BEEF-vdW gives a neutral Ni vacancy defect (VNi) in cubic Ca3Ni4Sn4 (I-43m, no. 217) (33-atom supercell) a density of states within about 0.4 eV of the Fermi level of 0.633 states/eV per atom. hybrid DFT (HSE06) gives the (100) surface of tetragonal Au4Cu3 (I4/mmm, no. 139) (7.3 Å thin film) a work function of 4.6 eV. PET-OMAD-S (machine-learned potential) gives trigonal LaScPt2Ge2 (P-3m1, no. 164) (remark: without LO-TO splitting) a highest zone-center phonon of 231 cm⁻¹. r²SCAN+SOC predicts that the (001) surface of Pd6AuZn2 (Fmmm) (12.0 Å film) has a density of states within about 0.2 eV of the Fermi level of 0.551 states/eV per atom. r²SCAN+D3(BJ) predicts that an isolated sheet of orthorhombic gadolinium tritelluride (Cmcm, no. 63) (1L) (remark: doubtful) has a density of states within about 0.2 eV of the Fermi level of 0.228 states/eV per atom and a spin polarisation near the Fermi level of 0.70 %. hybrid DFT (HSE06) gives the (100) surface of orthorhombic Ga2Al3PAs4 (Imm2, no. 44) (8.0 Å thin film) a surface energy of 0.8 J/m². mBEEF predicts that Ru substituting for Ta in C15 TaCo2 (Fd-3m) (1 in 8) (remark: doubtful: it includes the strain energy of another functional's geometry) has a substitution energy of 0.0 eV. DFT-PBEsol gives monoclinic La4IrRh3Au2 (Cm, no. 8) a density of states within about 0.4 eV of the Fermi level of 0.618 states/eV per atom, a shear modulus (Hill average) of 23.74 GPa, a Young's modulus (Hill average) of 65.59 GPa, a highest zone-centre vibration of the computed cell of 168.4 cm⁻¹, an energy of mixing from La2Rh2Au and La2Ir2Au in the Cmmm structure of 0.108 meV/atom and a Poisson's ratio (Hill average) of 0.381. DFT-PBEsol gives Y substituting for Sn in Cu2ZnSnS4 (I-42m) (1 in 4) a lattice constant a of 5.398 Å, a lattice constant c of 10.78 Å, a mean distance from the doped site to its 4 nearest neighbours of 2.566 Å and a change in volume per atom of 0.991 %. DFT-PBEsol gives Al on the Cr site (Al_Cr) in hexagonal Cr2MoVN4 (P-6m2, no. 187) (with 25% aluminum) a density of states within about 0.4 eV of the Fermi level of 0.435 states/eV per atom. r²SCAN+D3(BJ) predicts that monoclinic Ca2AlGaAs2O2 (Cm, no. 8) (remark: doubtful: it includes the strain energy of another functional's geometry) has an energy of mixing from CaAlAsO and CaGaAsO in the P63mc structure of 1.052 meV/atom. hybrid DFT (HSE06) predicts that a (010) surface slab of Mg5Rh6Bi (roughly 13 Å in thickness, a {110} face of the cubic parent, outermost magnesium substituted with zinc) has a density of states within about 0.2 eV of the Fermi level of 0.317 states/eV per atom.